{"compound": "a single Mn adatom on Cu(110) under 3% of biaxial tension", "method": "r2SCAN+rVV10", "remark": "this method missed its lab check on metal adatoms; one such structure, met by chance", "adsorption energy from the free atom, once it has entered or rearranged the surface [eV]": -3.383}
{"compound": "a single Al adatom at a B step (with a triangular microfacet), with Bi in every second site of its edge, of Al(111)", "method": "r2SCAN+rVV10", "remark": "this method missed its lab check on metal adatoms; the added element's arrangement is assumed; one such structure, met by chance", "adsorption energy from the free atom, once it has entered or rearranged the surface [eV]": -4.284}